compound  space group  functional  remark  electron effective mass [m_e]
LiCuO  I4/mmm  WC  doubtful  0.62